## vanadium tungsten molybdenum germanide (VWMoGe6) in No. 42, (100)-oriented surface, 9.3 Å thick
MS0 results
remark: doubtful: it includes the strain energy of another functional's geometry
surface energy per unit area: 1.9 J m-2

## MgZrRh in Pnma, (001) surface, 12.2 Å film
r2SCAN meta-GGA results
surface energy per unit area: 1.9 J m-2

## Zn4Se3Te in No. 25, neutral Se vacancy (V_Se) (site 1 of 2), 32-atom cell, μi = μi(pure element)
DFT-LDA results
defect formation energy: 2.3 eV

## Mn2Au3Al intermetallic in No. 99
DFT (PBEsol) results
lowest optical phonon frequency at Γ (imaginary shown as negative): 60.48 cm⁻¹

## Au4Cu4In intermetallic in No. 87
PET-OMat-S (machine-learned potential) results
remark: doubtful: it relaxed to a cell whose proportions differ from the given one's by over 8%
elastic stiffness c44: 28.14 GPa
Poisson's ratio from the Hill-averaged bulk and shear moduli: 0.426
aggregate compressional wave velocity VP: 3.210 km s⁻¹
transverse sound velocity vt of the polycrystalline aggregate: 1.152 km s⁻¹
Debye temperature from elastic constants: 154.9 K

## Pd5Sn intermetallic in No. 155, (10-10)-oriented surface, 8.3 Å thick
HSE12s results
remark: doubtful
electronic DOS in a window of about ±0.2 eV centered on the Fermi energy: 0.489 states/eV per atom

## WMo9Ge4Si2 in No. 1, neutral Mo vacancy (V_Mo) (site 2 of 8), 32-atom host supercell
r2SCAN meta-GGA results
mean outward relaxation of the nearest neighbours around the defect: -0.045 Å
maximum host-atom displacement: 0.231 Å

## palladium selenide (Pd3Se4) in No. 12
SG4 results
V/N: 19 Å³/atom

## PtAu3 in I4/mmm, (100) surface, 10.3 Å film
BEEF-vdW results
remark: doubtful: it includes the strain energy of another functional's geometry
surface energy per unit area: 1.1 J m-2

## calcium palladium germanide (CaPdGe) in No. 14
r2SCAN meta-GGA results
lattice parameter a: 6.021 Å
b-axis lattice constant: 5.784 Å
lattice parameter c: 7.917 Å
density: 5.894 g/cm³
mean nearest-neighbour distance: 2.623 Å
conventional unit-cell parameter β: 116.4 deg

## Au3Al2 in Pnma, (100) surface, 6.0 Å film
DFT (PBEsol) results
workfunction: 4.5 eV

## Ca2MnN3 in P-1
PET-OMat-S (machine-learned potential) results
remark: without LO-TO splitting
ω_max(Γ): 815 cm⁻¹

## Au5Al intermetallic, (10-10) film, ~13 Å thick ({11-20} of the parent hexagonal lattice), outermost Au replaced by Hg
HSE06 hybrid DFT results
computed band gap: 0.0 eV

## V2Ni3 in Cmcm
DFT-LDA results
computed band gap: 0.0 eV

## molybdenum cobalt silicide (MoCoSi) in No. 216, Ni substitutional on Co (Ni_Co), sublattice concentration 1/8
DFT (PBEsol) results
remark: doubtful
total magnetization of the cell: 0.000 μB

## NaSO4 (001) in No. 2, 5.8 Å thick
HSE06 hybrid DFT results
computed band gap: 6.8 eV

## orthorhombic ZnSiN2 in Pna21, Cu substituting for Zn, 1 in 8
OFR2 results
remark: doubtful: it includes the strain energy of another functional's geometry
ΔE_sub: 2.2 eV

## Ag2Al in Cm, (010) surface, 4.4 Å film
r2SCAN meta-GGA results
electronic DOS in a window of about ±0.2 eV centered on the Fermi energy: 0.405 states/eV per atom

## Cr2GaC MAX phase in P63/mmc, Cu substituting for Ga, 1 in 8
HSE06 hybrid DFT results
electronic DOS in a window of about ±0.4 eV centered on the Fermi energy: 0.345 states/eV per atom

## YbPdPb intermetallic in No. 189, (10-10)-oriented surface, 20.3 Å thick
HSE12s results
workfunction: 3.3 eV

## Ti2Ni intermetallic in No. 227
SOGGA11 results
enthalpy of formation: -0.3 eV atom⁻¹
observed: formation enthalpy -20 kcal/mol (298 K)

## Ti3W2Zn intermetallic in No. 123, (110)-oriented surface, 4.5 Å thick
DFT (PBEsol) results
workfunction: 4.6 eV

## Ti4FePd3 intermetallic in No. 123
r2SCAN meta-GGA results
lattice parameter a: 2.861 Å
lattice parameter c: 14.39 Å
density: 7.990 g/cm³
mean nearest-neighbour distance: 2.670 Å
shortest nearest-neighbor distance: 2.522 Å

## calcium scandium bismuth oxide (Ca2ScBiO6) in No. 14, (010)-oriented surface, 11.5 Å thick
SevenNet-l3i5+D3(BJ) (machine-learned potential) results
surface energy per unit area: 1.4 J m-2

## iron antimonide (Fe2Sb3) in No. 167, (10-11)-oriented surface, 5.2 Å thick
DFT (PBEsol) results
workfunction: 4.6 eV

## Pd3In intermetallic in No. 221
LAK results
electronic DOS in a window of about ±0.4 eV centered on the Fermi energy: 0.678 states/eV per atom

## potassium manganese mercury chloride (K2MnHgCl6) in No. 2, (110)-oriented surface, 10.8 Å thick
DFT (PBEsol) results
remark: not the ground state
VBM depth below vacuum: 5.8 eV

## Sr7Ag3 intermetallic in No. 186, Li substitutional on Ag (Li_Ag), 8.33% Li-doped
DFT (PBEsol) results
electronic DOS in a window of about ±0.4 eV centered on the Fermi energy: 0.893 states/eV per atom

## In6Ga2NAs7 in No. 1
HSE06 hybrid DFT results
remark: doubtful: it includes the strain energy of another functional's geometry
mixing enthalpy with respect to R3 Ga8NAs7 and R3 In8NAs7: 24.80 meV per atom

## LaNiGeN in P4/nmm, neutral Ni-on-Ge antisite, 32-atom cell
vdW-DF2 results
electronic DOS in a window of about ±0.4 eV centered on the Fermi energy: 0.503 states/eV per atom

## rubidium potassium silver telluride (RbKAg2Te2) in No. 164, Co substitutional on Ag (Co_Ag), sublattice concentration 1/8
DFT (PBEsol) results
total magnetization of the cell: 2 μB
maximum local spin moment: 1.705 μB

## K2PbSSe in No. 2, As substitutional on Se (As_Se), sublattice concentration 1/6
HSE06 hybrid DFT results
lattice parameter a: 4.362 Å
b-axis lattice constant: 9.129 Å
lattice parameter c: 9.573 Å
⟨d⟩ from the doped site to its 2 NNs: 2.807 Å
atomic volume change ΔΩ/Ω0: -0.018 %